Computed values

When SiCoGe (space group No. 62) is calculated with r2SCAN meta-GGA, the V/N is 14 Å³/atom.

We ran PET-OMat-S (machine-learned potential) on In₆GaAs₆Sb (space group No. 160) (+2.4% equibiaxial strain in (0001)) and found that its V/N is 31 Å³/atom.